First-principles data

With DFT-r2SCAN, we obtain for orthorhombic intermetallic ZrRhGa2 (No. 63) a Zr 4d partial density of states at the Fermi level per eV per Zr atom of 0.80, a Rh 4d partial density of states at the Fermi level per eV per Rh atom of 0.42, a Ga 4s partial density of states at the Fermi level per eV per Ga atom of 0.016 and a Ga 4p partial density of states at the Fermi level per eV per Ga atom of 0.20.
With DFT-r2SCAN, we obtain for tetragonal intermetallic Pd5GaBi (No. 123) a Pd 4d partial density of states at the Fermi level per eV per Pd atom of 0.12, a Ga 4s partial density of states at the Fermi level per eV per Ga atom of 0.027, a Ga 4p partial density of states at the Fermi level per eV per Ga atom of 0.24, a Bi 6s partial density of states at the Fermi level per eV per Bi atom of 0.045 and a Bi 6p partial density of states at the Fermi level per eV per Bi atom of 0.27.
Calculations on BaIn6Bi2 (P4/mmm) with r2SCAN+rVV10 yield a Ba 5d partial density of states at the Fermi level per eV per Ba atom of 0.32, an In 5s partial density of states at the Fermi level per eV per In atom of 0.13, an In 5p partial density of states at the Fermi level per eV per In atom of 0.30, a Bi 6s partial density of states at the Fermi level per eV per Bi atom of 0.047 and a Bi 6p partial density of states at the Fermi level per eV per Bi atom of 0.43.
With DFT-r2SCAN, we obtain for monoclinic intermetallic Sc3Co2 (No. 12) a Sc 3d partial density of states at the Fermi level per eV per Sc atom of 0.52 and a Co 3d partial density of states at the Fermi level per eV per Co atom of 0.34.
With DFT-r2SCAN, we obtain for La2Au4SnBi (P-3m1) a La 5d partial density of states at the Fermi level per eV per La atom of 0.55, a La 4f partial density of states at the Fermi level per eV per La atom of 0.072, an Au 5d partial density of states at the Fermi level per eV per Au atom of 0.079, a Sn 5s partial density of states at the Fermi level per eV per Sn atom of 0.044, a Sn 5p partial density of states at the Fermi level per eV per Sn atom of 0.61 and a Bi 6s partial density of states at the Fermi level per eV per Bi atom of 0.024.
Calculations on monoclinic NbVTe4 (niobium vanadium telluride) (No. 10) with r2SCAN+rVV10 yield a Nb 4d partial density of states at the Fermi level per eV per Nb atom of 0.42, a V 3d partial density of states at the Fermi level per eV per V atom of 0.67, a Te 5s partial density of states at the Fermi level per eV per Te atom of 0.005 and a Te 5p partial density of states at the Fermi level per eV per Te atom of 0.15.
With DFT-r2SCAN, we obtain for monoclinic intermetallic Y3NiPt2 (No. 11) an Y 4d partial density of states at the Fermi level per eV per Y atom of 0.77, a Ni 3d partial density of states at the Fermi level per eV per Ni atom of 0.29 and a Pt 5d partial density of states at the Fermi level per eV per Pt atom of 0.13.
With r2SCAN+rVV10, we obtain for tetragonal La8Bi5Te (lanthanum bismuth telluride) (No. 82) a La 5d partial density of states at the Fermi level per eV per La atom of 1.39, a La 4f partial density of states at the Fermi level per eV per La atom of 0.11, a Bi 6s partial density of states at the Fermi level per eV per Bi atom of 0.007, a Bi 6p partial density of states at the Fermi level per eV per Bi atom of 0.13, a Te 5s partial density of states at the Fermi level per eV per Te atom of 0.007 and a Te 5p partial density of states at the Fermi level per eV per Te atom of 0.074.
With DFT-r2SCAN, we obtain for Y4PtAl (F-43m) an Y 4d partial density of states at the Fermi level per eV per Y atom of 0.98, a Pt 5d partial density of states at the Fermi level per eV per Pt atom of 0.15 and an Al 3p partial density of states at the Fermi level per eV per Al atom of 0.42.
With DFT-r2SCAN, we obtain for Mg2AgIn (Pmm2) an Ag 4d partial density of states at the Fermi level per eV per Ag atom of 0.030, an In 5s partial density of states at the Fermi level per eV per In atom of 0.095 and an In 5p partial density of states at the Fermi level per eV per In atom of 0.46.
With DFT-r2SCAN, we obtain for tetragonal Pd8Te (palladium telluride) (No. 139) a Pd 4d partial density of states at the Fermi level per eV per Pd atom of 0.98, a Te 5s partial density of states at the Fermi level per eV per Te atom of 0.13 and a Te 5p partial density of states at the Fermi level per eV per Te atom of 0.31.
With DFT-r2SCAN, we obtain for tetragonal Zr5AlSb2 (zirconium aluminum antimonide) (No. 140) a Zr 4d partial density of states at the Fermi level per eV per Zr atom of 0.72, an Al 3p partial density of states at the Fermi level per eV per Al atom of 0.12, a Sb 5s partial density of states at the Fermi level per eV per Sb atom of 0.008 and a Sb 5p partial density of states at the Fermi level per eV per Sb atom of 0.074.